Q: What does r²SCAN give for the kalsilite KAlSiO$_4$(11$\bar{2}$0) surface (P31c, #159) (O termination above KAlSiO, from the bulk band edges)?
A: The ionization potential (IP) is 8.05 eV.

Task: estimate the HSE06 result for the wurtzite InSb(21$\bar{3}$0) surface (InSb termination above InSb, from the bulk band edges).
Answer: ionization potential (IP) 4.73 eV
In the lab, InSb (F-43m) shows an ionisation energy of 4.8 eV (photoemission threshold).

Q: What does r²SCAN give for the Ca$_3$SiO(121) surface (Imma, #74) (2 Ca termination above Ca, from the bulk band edges) (remark: The ionisation energy lies outside the usual range, so it may be wrong)?
A: The ionization potential (IP) is 1.63 eV.

Task: estimate the r2SCAN+rVV10 result for the CuSiF$_6$·4H$_2$O(111) surface (P2$_1$/c, #14) (F termination above 2 H, from the bulk band edges).
Answer: ionization potential (IP) 7.01 eV

Task: estimate the HSE06 result for the Pr$_3$NbO$_4$Cl$_6$(11$\bar{2}$0) surface (P6$_3$/m, #176) (Cl (out of OCl) termination above Cl, Cl, Cl (out of PrCl), Pr (out of PrCl), Pr, O (out of OCl) and OCl, from the bulk band edges) (remark: 4f levels left out).
Answer: ionization potential (IP) 9.33 eV

Q: What does r²SCAN give for the LiBa$_2$Cu$_3$O$_6$(111) surface (Fmmm, #69) (O termination above LiCu$_2$O$_3$, from the bulk band edges)?
A: The ionization potential (IP) is 4.17 eV.

Task: estimate the HSE06 result for the V$_2$Fe$_3$Ge$_2$(01$\bar{1}$5) surface (R3m, #160) (Ge termination above Fe and V, from the bulk band edges).
Answer: ionization potential (IP) 5.00 eV

Q: What does HSE06 give for the KB$_5$O$_7$(OH)$_2$·H$_2$O(001) surface (P2$_1$/c, #14) (H termination above O (out of B$_2$O), O$_2$H (out of O$_3$H), a half layer of O, O (out of O$_3$H), B, B (out of BO), 2 B and O, from the bulk band edges)?
A: The ionization potential (IP) is 9.24 eV.

Task: estimate the r²SCAN result for the (101) surface of ZnGa2SiAs4 (I-42m) (ending in half a plane of Zn over As, from the bulk band edges).
Answer: ionization potential (IP) 4.92 eV

Q: What does HSE06 give for a (0001)-oriented surface of alpha-hexacelsian (BaAl$_2$Si$_2$O$_8$) (a half layer of Ba termination above 3 O, from the bulk band edges)?
A: The ionization potential (IP) is 6.29 eV.

Task: estimate the HSE06 result for the 9R-BaRuO$_3$(10$\bar{1}$1) surface (R$\bar{3}$m, #166) (BaO termination above Ba, from the bulk band edges).
Answer: ionization potential (IP) 3.12 eV

Q: What does HSE06 give for the BaZn$_2$V$_2$O$_8$(10$\bar{1}$0) surface (P$\bar{3}$, #147) (a half layer of Ba termination above O, from the bulk band edges)?
A: The ionization potential (IP) is 7.54 eV.

Task: estimate the HSE06 result for the Ca$_3$CoIrO$_6$(01$\bar{1}$2) surface (R$\bar{3}$c, #167) (O termination above CaCo, from the bulk band edges).
Answer: ionization potential (IP) 5.22 eV

Task: estimate the HSE06 result for the Cu$_2$Ga$_2$TeSe$_3$(110) surface (C2, #5) (Te termination above Ga, from the bulk band edges).
Answer: ionization potential (IP) 5.34 eV

Task: estimate the r²SCAN result for the CdAl$_4$O$_7$(111) surface (C2/c, #15) (O termination above Cd, Al and O, from the bulk band edges).
Answer: ionization potential (IP) 7.57 eV

Task: estimate the HSE06 result for the β-K2SO4-type Cs$_2$ZnCl$_4$(001) surface (Cs termination above 2 Cl, from the bulk band edges).
Answer: ionization potential (IP) 7.13 eV